- Bi4La4Mg3Mn in P-42m: r2SCAN+rVV10 ρ 7.30 g/cm^3, formation energy with respect to competing phases 247 meV/atom, cohesive energy Ec 3.62 eV per atom, electronic density of states at the Fermi level N(EF) 0.38 per eV per atom
- ordered NaIn0.75Ga0.25GeSe4 in P-4: r2SCAN+rVV10 ρ 4.48 g/cm^3, formation energy with respect to competing phases 16 meV/atom, cohesive energy Ec 3.38 eV per atom
- BeCu2SiTe4 in I-4: r2SCAN+rVV10 ρ 5.67 g/cm^3, formation energy with respect to competing phases 6 meV/atom, cohesive energy Ec 3.57 eV per atom
- AlNaS5Zn3 in P212121: r2SCAN+rVV10 ρ 3.45 g/cm^3, formation energy with respect to competing phases 48 meV/atom, cohesive energy Ec 3.63 eV per atom
- O7P2Si in P63/m: r2SCAN ρ 2.90 g/cm^3, formation energy with respect to competing phases 6 meV/atom, cohesive energy Ec 5.61 eV per atom; vs measured: O7P2Si (AIII, monoclinic, P21/c): density 3.046 g/cm³ (single crystal, X-ray density, X-ray diffraction)
- Cu2Sb-type AlGeMn: r2SCAN ρ 5.77 g/cm^3, formation energy with respect to competing phases 19 meV/atom, cohesive energy Ec 3.76 eV per atom, electronic density of states at the Fermi level N(EF) 0.31 per eV per atom; vs measured: density 5.65 g/cm³ (tetragonal)
- Se5Sn2Y2 in P-3m1: r2SCAN+rVV10 ρ 5.35 g/cm^3, formation energy with respect to competing phases 89 meV/atom, cohesive energy Ec 4.58 eV per atom
- hexacelsian (Al2BaO8Si2) in P-3: r2SCAN ρ 3.28 g/cm^3, formation energy with respect to competing phases -46 meV/atom, cohesive energy Ec 6.45 eV per atom; vs measured: Al2BaO8Si2 (celsian, C2/c): density 3.4 g/cm³ (from cell volume)
- CuLiS4SiZn in P-421m: r2SCAN ρ 3.26 g/cm^3, formation energy with respect to competing phases 21 meV/atom, cohesive energy Ec 3.84 eV per atom
- ordered Pb13Te0.5Se13.5 in I4/mmm: r2SCAN ρ 7.96 g/cm^3, formation energy with respect to competing phases 23 meV/atom, cohesive energy Ec 3.29 eV per atom
- LaLiO6TaY in Pc: r2SCAN ρ 6.84 g/cm^3, formation energy with respect to competing phases 42 meV/atom, cohesive energy Ec 6.86 eV per atom
- D8m Mo5Si3: r2SCAN ρ 8.23 g/cm^3, formation energy with respect to competing phases -28 meV/atom, cohesive energy Ec 5.67 eV per atom, electronic density of states at the Fermi level N(EF) 0.50 per eV per atom; vs measured: density 8.24 g/cm³ (tetragonal)